| crystal | space group | functional | mean atomic volume [Å^3/atom] |
|---|---|---|---|
| Ba2CaO3 | P-3m1 | r2SCAN meta-GGA | 18.6 |
| Cu2ScO4 | C2/c | r2SCAN meta-GGA | 9.9 |